| compound | symmetry | system | theory | result |
|---|---|---|---|---|
| Al₂VTi₅C₄ | P3m1 | - | DFT (PBEsol) | mean atomic volume 12.1 Å³/atom |
| Hf₂GeSb₃ | P4̄m2 | - | r2SCAN meta-GGA | resistivity ρ at 300 K 40.5 μΩ cm |
| ThLi₂Rb₂O₄ | C2/m | - | SevenNet-l3i5 (machine-learned potential) | lowest ω_opt(Γ) (< 0 if imaginary) 53.24 cm^-1 |
| Be2CuScTe4 | I-42m | - | r2SCAN meta-GGA | lowest ω_opt(Γ) (< 0 if imaginary) 69.70 cm^-1; mean electronic dielectric constant ε∞ 8.285; orientationally averaged refractive index in the long-wavelength limit 2.878 |
| SnSi₆C | P4̄2m | under biaxial strain of -2.4% in the (001) plane | r2SCAN meta-GGA | unit cell dimension a 5.213 Å; lattice parameter c 5.337 Å; D_calc 3.426 g cm⁻³; mean nearest-neighbour (NN) spacing 2.146 Å; shortest Sn–neighbor distance in the first coordination shell 2.464 Å; d_max from Sn to its first coordination shell 2.464 Å |
| BaZnSnSi2 | I-4m2 | - | r2SCAN meta-GGA | calculated electronic band gap 0.00 eV |
| MgHg₂CdSSe₃ | Pm | - | DFT (PBEsol) | polycrystalline transverse sound velocity 1.529 km s⁻¹; elastic-constant Debye temperature TD 171.1 K |
| V2BC | Amm2 | on the lattice of Ti2BC | DFT (PBEsol) | calculated electronic band gap 0.00 eV |
| HfS2 | R-3m | +1% uniaxial strain along [0001], other dimensions held | GW (G0W0@r2SCAN) | calculated Eg (direct) 3.382 eV |
| KRbAl2S4 | Pm | - | r2SCAN meta-GGA | ΔEf -1.50 eV/atom |
| Co₂LuCaGe₂ | C2/m | - | PBEsol+DMFT | calculated electronic band gap 0.00 eV |
| AuCo₂Zr₂ | Immm | - | r2SCAN meta-GGA | ΔEf -0.34 eV/atom |